Simulation summary

crystal, space group, system, functional, remark, result
C7H7LaN2O8, P-1, holes, HSE06 + SOC, "The holes are so heavy that they may hop rather than move in bands, which the calculation assumes", maximum power factor per unit relaxation time (PF/τ) at 300 K 1.7 ×10¹⁰ W/(m K² s); maximum power factor per unit relaxation time (PF/τ) at 600 K 2.5 ×10¹⁰ W/(m K² s); maximum power factor per unit relaxation time (PF/τ) at 900 K 3.3 ×10¹⁰ W/(m K² s)
Ba3AsN, C2/m, electrons, HSE06 + SOC, -, "(PF/τ)_max (300 K, abs(S) ≥ 100 μV/K) 8.0 ×10¹⁰ W/(m K² s)"
hexagonal GaTe, P63/mmc, holes, HSE06 + SOC, -, maximum power factor per unit relaxation time (PF/τ) at 900 K 15 ×10¹⁰ W/(m K² s)
rhombohedral Pb5I2F8, R3m, holes, HSE06 + SOC, -, "(PF/τ)_max (300 K, abs(S) ≥ 100 μV/K) 2.7 ×10¹⁰ W/(m K² s); (PF/τ)_max (600 K, abs(S) ≥ 100 μV/K) 5.3 ×10¹⁰ W/(m K² s)"